Calculated properties

According to r²SCAN, trigonal Ni₄Cu₅Sn₃ (space group P3m1, no. 156) (biaxially strained by +1% in the (11-20) plane) has a lattice parameter a of 4.244 Å, a unit-cell parameter c of 10.44 Å, a theoretical density of 9.359 g/cm3, a ⟨dNN⟩ of 2.557 Å, a minimum distance from Cu to its nearest neighbors of 2.538 Å and a distance from Cu to its farthest first-shell neighbor of 3.000 Å. At the PET-OMat-S (machine-learned potential) level, tetragonal Ti₂WGe₂ (space group P4/mbm, no. 127) shows a formation energy from the elements of -0.5 eV per atom. At the r²SCAN level, cubic LaN₂ (space group Fm-3m, no. 225) shows an atomic volume of 17 Å^3/atom. At the LDA level, A15 V₃Si (-0.75% [111] uniaxial strain) shows a near-Fermi-level density of states (DOS, window half-width ≈ 0.2 eV) of 1.533 states/eV per atom.